Computed values

| Formula | Space group | Method | Bulk modulus [GPa] |
|---|---|---|---|
| aluminum gallium phosphide (AlGaP$_{2}$) | P3m1 | GFN1-xTB (tight binding) | 69 |